First-principles data

Calculations on Ge1 O8 Pb1 Si2 (space group P3, No. 143) with DFT (r2SCAN) yield a density of 3.536 g cm⁻³, an average distance from each atom to its closest neighbor of 1.659 Å, a unit-cell parameter a of 5.209 Å, a cell length c of 9.272 Å and a mean bond length between the Pb site and its 4 nearest neighbours of 2.034 Å. With GLLB-SC, we obtain for Br2 F2 Hf1 (space group Cmmm, No. 65) (remark: doubtful) a m_e* of 1.46 m₀. Calculations on LiCo4Au2Cd (space group Pmmm) with DFT-PBE yield a DOS within ~0.2 eV of E_F of 0.971 states/eV per atom, a spin polarisation near the Fermi level of -69.90 % and a largest atomic spin magnetic moment of 1.725 Bohr magnetons. With PET-OMat-S (machine-learned potential), we obtain for Ag2AuSn (space group Pmmn) a heat of formation of -0.07 eV/atom. Calculations on As1 O4 P1 (space group Pnma, No. 62) with r2SCAN+D3(BJ) yield a theoretical lowest direct bandgap of 5.487 eV. Calculations on K1 Li1 Mn3 Se6 (space group C2, No. 5) (at 12 GPa) with AM05 yield a theoretical band gap E_g of 0.00 eV. With DFT-PBEsol, we obtain for scandium orthoaluminate (space group R-3c, No. 167) (remark: doubtful: the cell is unstable against strain in DFT) an elastic stiffness coefficient c11 of 64.79 GPa, an elastic stiffness coefficient c12 of 541.1 GPa, an elastic stiffness coefficient c13 of 94.29 GPa, an elastic stiffness coefficient c33 of 321.6 GPa and an elastic stiffness coefficient c44 of 105.4 GPa. With CHGNet 0.3.0 (machine-learned potential), we obtain for O4 Ru1 W1 (space group Pmmm, No. 47) (remark: doubtful: it relaxed to a cell whose proportions differ from the given one's by over 8%) a softest optical mode frequency at q = 0 (negative if unstable) of 41.72 cm-1. With DFT-PBE, we obtain for O5 Sn4 (space group I4/m, No. 87) a heat of formation of -0.97 eV/atom. With r2SCAN+rVV10, we obtain for Al2 Mn1 Ni1 (space group P4/mmm, No. 123) a DOS within ~0.2 eV of E_F of 0.424 states/eV per atom, an average electron speed at the Fermi level of 4.832 10⁵ m/s, a spin polarisation near the Fermi level of -4.69 % and a largest atomic spin magnetic moment of 2.437 Bohr magnetons. With DFT-PBE, we obtain for Au1 Sc1 Te2 (space group P4/mmm, No. 123) a DOS within ~0.4 eV of E_F of 0.475 states/eV per atom. With DFT (r2SCAN), we obtain for C15 LaMg2 a density of 3.676 g cm⁻³, an average distance from each atom to its closest neighbor of 3.284 Å, a unit-cell parameter a of 8.783 Å and a mean bond length between the Mg site and its 6 nearest neighbours of 3.105 Å. When LaMg2 (Fd-3m) is measured, the density is 3.677 g/cm³ and a = 8.73 Å (C15). Calculations on Ga4SbAs3 (space group P-43m) with DFT-PBEsol (remark: doubtful) yield a Vickers hardness H_V from an empirical formula of 3.754 GPa, a polycrystalline longitudinal sound velocity of 4.199 km s⁻¹, a transverse sound velocity v_t of the polycrystalline aggregate of 2.150 km s⁻¹ and a Debye temperature derived from elastic moduli of 248.1 K. With DFT-PBE, we obtain for Ba1 O6 Sr1 Ti1 Zr1 (space group Pmm2, No. 25) (remark: doubtful) a directional harmonic mean hole mass ⟨1/m_h*⟩⁻¹ of 1.313 m₀. Calculations on Hf1 S3 Se1 Zr1 (space group P3m1, No. 156) (+2% uniaxial strain along [0001], other dimensions held) with DFT (LDA) (remark: doubtful: the gap is so narrow that the bands may be inverted) yield a directional harmonic mean hole mass ⟨1/m_h*⟩⁻¹ of 0.275 m₀. Calculations on Ti4Nb4C5 (space group Cm) with DFT-PBEsol yield a DOS within ~0.4 eV of E_F of 0.472 states/eV per atom.